compound & system & functional & remark & result \\
\hline
bare Ru(0001) & bis(ethylcyclopentadienyl)ruthenium adsorbed on a full inhibitor layer of benzoic acid (bound by PhCOOH → C7H5O2* + ½ H2; 1.9 per nm²), 1.57 nm² cell & transition-state theory on rev-vdW-DF2//r2SCAN+rVV10 & not checked against measurements; with estimated vibrations & Arrhenius activation energy of molecular desorption (250 °C) 0.72 eV; log10 of the rate constant of molecular desorption in s⁻¹ (150 °C) 9.6; log10 of the rate constant of molecular desorption in s⁻¹ (250 °C) 11.3; log10 of the rate constant of molecular desorption in s⁻¹ (350 °C) 12.4 \\
Mo(110) (clean surface) & reaction Ta(NtBu)(NMe2)3 → C10H26N4Ta* + H* (by C-H scission; Ta(NtBu)(NMe2)3 = (tert-butylimido)tris(dimethylamido)tantalum) at a full inhibitor layer of butanethiol (bound by BuSH → C4H9S* + ½ H2; 5.9 per nm²), supercell area of 1.54 nm² & optB88-vdW//r2SCAN+rVV10 & not checked against measurements; from a constrained structure, not a true saddle; the inhibitors move aside, over an unknown barrier & transition-state energy (relative to the separated reactants) 5.98 eV; activation barrier (from the adsorbed state) 6.83 eV; shift of the transition-state energy by the inhibitor (inhibited less uninhibited surface, each at its best site) 8.83 eV \\
OH-terminated amorphous SiO$_2$ (4.1 OH nm⁻²) & HfCl4 adsorbed on a full inhibitor layer of phenylphosphonic acid (bound by PhPO3H2 + OH* → PC6H6O3* + H2O; 3.4 per nm²), supercell area of 1.45 nm² & transition-state theory on optB88-vdW//r2SCAN+rVV10 & not checked against measurements; one patch of a glass that a learned potential made; the slab has a lower form; with estimated vibrations & Arrhenius activation energy of molecular desorption (250 °C) 1.51 eV; log10 of the rate constant of molecular desorption in s⁻¹ (150 °C) 0.0; log10 of the rate constant of molecular desorption in s⁻¹ (250 °C) 3.4; log10 of the rate constant of molecular desorption in s⁻¹ (350 °C) 5.8 \\
clean TiN(100) surface & (cyclopentadienyl)tris(dimethylamido)zirconium adsorbed, surface cell area 1.16 nm², p = 10 Pa & transition-state theory on optB88-vdW//r2SCAN+rVV10 & not checked against measurements; crowded by its periodic images & log10 of the equilibrium fractional coverage by the intact molecule, ignoring reactions (250 °C) 0.0 \\
OH-terminated amorphous HfO$_2$ (6.7 OH nm⁻²) & reaction HfCl4 → HfCl3* + Cl* at a full inhibitor layer of pinacolborane (bound by HBpin + H* → BC6H12O2* + H2; 3.3 per nm²), surface cell area 1.19 nm², p = 10 Pa & transition-state theory on HSE06-D3(BJ)//r2SCAN+rVV10 & not checked against measurements; from a constrained structure, not a true saddle; one patch of a glass that a learned potential made; the top may be a constrained point on the way into the layer; with estimated vibrations & log10 of the rate constant of the reaction from the adsorbed state in s⁻¹ (250 °C) -20.5 \\
β-Si3N4(0001) with 6.0 OH and 6.0 NH per nm², carrying the product of O-H* + Ru(EtCp)(NC4H4) → O-Ru(EtCp)* + pyrrole & reaction Ru(EtCp)* + H2 → RuH(EtCp)* + H* (with that H on an atom that held the fragment), supercell area of 1.50 nm² & r2SCAN+rVV10 & the slab has a lower form & length of the new H-O bond in the product 1.01 Å; length of the new Ru-H bond in the product 1.69 Å \\
W(110) (clean surface) & reaction [C2H5O]* + HfI4 → I* + [C2H5O]HfI3 at a full inhibitor layer of ethanol (bound by EtOH → C2H5O* + ½ H2; 6.7 per nm²), less one molecule per cell,, surface cell area 1.48 nm², p = 10 Pa & transition-state theory on r2SCAN+rVV10 & not checked against measurements; from a constrained structure, not a true saddle; the reference layer relaxed to a lower form; the top may be a constrained point on the way into the layer; with estimated vibrations & log10 of the prefactor of the reaction from the adsorbed state in s⁻¹ (250 °C) 12.1; log10 of the rate constant of the reaction from the adsorbed state in s⁻¹ (250 °C) -3.4 \\
Si$_{0.5}$Ge$_{0.5}$(100) with OH on the Si end and H on the Ge end of each dimer, placed on alternate sides of the row & reaction O-H* + HfCl4 → O-HfCl3* + HCl at a full inhibitor layer of (dimethylamino)trimethylsilane (bound by SiMe3(NMe2) + H* → SiC3H9* + C2H7N; 3.3 per nm²), less one molecule per cell,, surface cell area 1.22 nm², p = 10 Pa & transition-state theory on ωB97M-V//r2SCAN+rVV10 & not checked against measurements; one random arrangement of the alloy; with estimated vibrations & Arrhenius activation energy of the reaction from the adsorbed state (250 °C) 0.97 eV; log10 of the rate constant of the reaction from the adsorbed state in s⁻¹ (250 °C) 3.8; log10 of the reverse rate constant in s⁻¹ (250 °C) 10.1; log10 of the reaction probability per collision (250 °C) -1.3 \\
bare Cu(111) & reaction AlEt3 → AlEt2* + Et* (AlEt3 = triethylaluminium) at a full inhibitor layer of butanethiol (bound by BuSH → C4H9S* + ½ H2; 6.1 per nm²), 1.48 nm² cell & r2SCAN+rVV10 & not checked against measurements; a surface atom is drawn up, over an unknown barrier; includes a rearrangement of the surface; the inhibitors move aside, over an unknown barrier & reaction energy (from the separated reactants to the adsorbed products) 1.92 eV \\
amorphous Al$_2$O$_3$ with 7.2 × 10¹⁴ F atoms/cm² & reaction F* + MoCl5 → Cl* + MoFCl4, surface cell area 1.11 nm², p = 10 Pa & transition-state theory on HSE06-D3(BJ)//r2SCAN+rVV10 & r2SCAN+rVV10 missed its lab check on sticking probabilities; includes a rearrangement of the surface; one patch of a glass that a learned potential made; other bonds change too; the adsorbed molecule has a nearly broken bond; the slab has a lower form; with estimated vibrations & Arrhenius activation energy of the reaction from the adsorbed state (250 °C) 0.26 eV; log10 of the rate constant of the reaction from the adsorbed state in s⁻¹ (250 °C) 9.5; log10 of the forward rate per site in s⁻¹, ignoring the reverse reaction (250 °C) 4.1 \\